Computed values

| Formula | System | Method | Remark | Isotropic hyperfine parameter a(⁶⁹Ga) [MHz] | Axial hyperfine coupling constant b of ⁶⁹Ga (with A∥ = a + 2b) [MHz] |
|---|---|---|---|---|---|
| gallium nitride | Na_Ga, charge 0, spin 1, about Cs symmetry, nucleus: Ga with 4 N at 1.93 to 1.94 Å, 1.94 Å from the atom with the most spin, mean of 2 alike, the higher in isotropic coupling's size of 2 such | PBEsol on HSE06 geometries | the isotropic part lacks core polarization | -37.2 | 1.03 |